First-principles data

- hydrogenated amorphous carbon (a-C:H) with 36% H (modelled as C96H54), one Cl2 molecule, at one cell's lowest site, centred 1.66 Å from the nearest atom of the undisturbed glass, closest contact Cl to H 1.93 Å: r2SCAN+rVV10 (remark: not checked against measurements; the glass is a bond-switching model; for the intact gas, which may also react with the glass) insertion energy (from the gas phase, negative when bound) 4.22 eV, zero-point energy (ZPE) contribution to the energy of solution 0.07 eV
- SiF3N(CH3)2 adsorbed on Ni/Si-terminated NiSi(111): rev-vdW-DF2 (remark: this method missed its lab check on binding energies) Gibbs free energy change on adsorption (harmonic) at 200 °C and 10 Pa 0.74 eV, Gibbs free energy change on adsorption (harmonic) at 300 °C and 10 Pa 1.02 eV, Gibbs free energy change on adsorption (harmonic) at 400 °C and 10 Pa 1.30 eV
- aluminum nitride, B in an interstitial position (B$_{i}$): r²SCAN (remark: the spin is unsure; a lower state may be missing) unpaired-electron count n$_{unp}$ at a net charge of -3 0.0, on-site magnetic moment of B in the +2 charge state, integrated over the PAW sphere 0.32 Bohr magnetons, on-site magnetic moment of B in the 0 charge state, integrated over the PAW sphere 0.25 Bohr magnetons, on-site magnetic moment of B in the -1 charge state, integrated over the PAW sphere 0.41 Bohr magnetons, on-site magnetic moment of B in the -2 charge state, integrated over the PAW sphere 0.18 Bohr magnetons
- amorphous In-Ga-Zn-O (In:Ga:Zn = 4:2:3), O atom (bonded to 1 Ga and 3 Zn at 1.93 to 2.09 Å), defect-free, quenched sample 1: r2SCAN with semicore states (remark: such values missed their lab check; a learned potential made the glass) electric quadrupole coupling constant C_Q of the O-17 nucleus 4.33 MHz
- ruthenium monosilicide in Pm$\bar{3}$m, cubic, isolated 1.24 nm thick (110) slab, 6 atomic layers: r²SCAN (remark: this method missed its lab check on elements' work functions) Φ 4.96 eV
- a 5-atom Sb cluster on Si(111), with one H on each top Si atom, lowest form found, unreacted with the surface: GGA-PBEsol (remark: the same calculation in r2SCAN+rVV10 missed its lab check; rests on an intact structure that is metastable against reacting with the surface) energy released per atom when isolated adatoms aggregate into the cluster (positive if exothermic) 2.37 eV, binding energy of one atom to the rest of the adsorbed cluster, relative to an isolated adatom (positive if bound) 1.76 eV, E$_{b}$ = (E$_{slab}$ + n E$_{atom}$ − E$_{cluster}$/slab)/n 2.51 eV, ΔE of fission into supported clusters of size 3 and 2 2.55 eV
- free-standing SnO$_{2}$ in the rutile structure (P42/mnm, (101) slab, thickness = 5 cation layers), bare: r2SCAN+rVV10 (remark: not checked against measurements) longitudinal surface stress along the 4.75 Å edge of the surface cell (negative if compressive) 2.85 N/m, surface stress τ transverse to the 4.75 Å unit-cell edge (τ > 0 tensile) 3.12 N/m, absolute in-plane shear surface stress parallel to the 4.75 Å cell edge 0.00 N/m
- magnesia, Cl–vacancy defect pair (Cl$_{O}$–V$_{O}$), in the lowest form on its migration path: GGA-PBEsol (remark: a rival form or path lies close; not checked against measurements) P$_{min}$ (q = +1, E$_{F}$ at VBM), lowest principal value of the elastic dipole tensor P$_{ij}$ (P > 0 for expansion) 13.4 eV, middle principal elastic dipole moment at charge +1, Fermi level at VBM (sign convention: positive expands the crystal) 16.4 eV, largest eigenvalue of the defect force-dipole tensor at charge +1, with the Fermi level at the valence band edge (positive when the defect expands the lattice) 16.4 eV
- monoclinic (P21/c) ZrO2 with Y on 12.5% of the cation sites and Nb on 12.5% of the cation sites, stress-free, one quasi-random Zr24Y4Nb4O64 cell: r2SCAN+rVV10 effective CN of O 3.3, mean O bond length 2.137 Å
- a-Si$_{3}$N$_{4}$ surface model with 4.3 NH$_{2}$ sites and 4.3 NH sites per nm², etch step (*N)2(*NH)Si(NH2) + HF(g) → (*N)2SiF(NH2)···*NH2 (HF adding across the Si-N back bond (to *NH), with a neighbouring group of the surface as the proton's relay), at the Si that starts bonded to N at 1.71, N at 1.71, N at 1.81 and N at 1.85 Å, 1.16 nm² cell: r2SCAN+rVV10 (remark: one patch of a glass that a learned potential made; one site of one small amorphous model; the surface is metastable, as it has a lower form) E$_{HOMO}$ − E$_{vac}$ of the slab before reaction -4.52 eV, slab conduction band minimum (CBM) including surface states, relative to vacuum, before reaction -0.78 eV
- OH-terminated amorphous Al$_{2}$O$_{3}$ (7.2 OH nm⁻²), reaction WF6 → WF5* + F* at a full inhibitor layer of bis(dimethylamino)dimethylsilane (bound by SiMe2(NMe2)2 + H* → SiC4H12N* + C2H7N; 1.8 per nm²), 1.11 nm² cell, gas at 10 Pa: transition-state theory on HSE06-D3(BJ)//r2SCAN+rVV10 (remark: not checked against measurements; a product has no bond to the surface, and might desorb; a surface atom is drawn up, over an unknown barrier; from a constrained structure, not a true saddle; one patch of a glass that a learned potential made; other bonds change too; the slab has a lower form; the top may be a constrained point on the way into the layer; with estimated vibrations) log10(k$_{rev}$/s⁻¹) at 400 °C -3.3
- amorphous InGaZnO4, O atom (bonded to 1 In and 2 Ga; 3.70 Å from the defect) at an O vacancy (charge +2; the missing O was bonded to 3 In and 1 Zn; nearest metals In at 2.2 Å, Zn at 2.3 Å, In at 2.4 Å, In at 2.6 Å and Ga at 3.1 Å): r²SCAN (remark: such values missed their lab check; a learned potential made the glass) electric quadrupole coupling constant C_Q of the O-17 nucleus 5.75 MHz, asymmetry parameter of the nuclear quadrupole interaction 0.07